Computed values

Q: What does a search for surface states (r²SCAN) give for trigonal Mg2SrSb2 in P-3m1, trigonal (face: (0 0 1))?
A: The calculated gap at the face is 1.35 eV.

Q: What does a search for surface states (r²SCAN+rVV10) give for rhombohedral BiAg3Te3 in R-3, rhombohedral (face: (0 0 1)) (remark: a narrow gap among heavy atoms, without spin-orbit coupling)?
A: The calculated gap at the face is 0.67 eV.

Q: What does a search for surface states (r²SCAN) give for tetragonal Ga2GeTe in I-42d, tetragonal?
A: The calculated gap at the face is 0.69 eV.

Task: estimate the a search for surface states (r²SCAN) result for tetragonal ordered MgSn0.5Ge0.5P2 in I-4, tetragonal (face: (1 1 0)).
Answer: calculated gap at the face 1.23 eV

Task: estimate the a search for surface states (r²SCAN) result for half-Heusler SnPtTh (face: (1 1 1)).
Answer: calculated gap at the face 0.31 eV

Q: What does a search for surface states (r²SCAN) give for hexagonal yttrium indate in P63cm, hexagonal (face: (1 1 0), atoms: as cut)?
A: The calculated gap at the face is 1.73 eV.

Q: What does a search for surface states (r²SCAN+rVV10) give for cubic ordered Hg0.25Cd0.75S in P-43m, cubic (face: (1 1 0))?
A: The calculated gap at the face is 0.95 eV.

Q: What does a search for surface states (r²SCAN) give for Ag2MoO4 in Fd-3m (face: (1 1 0))?
A: The calculated gap at the face is 2.16 eV.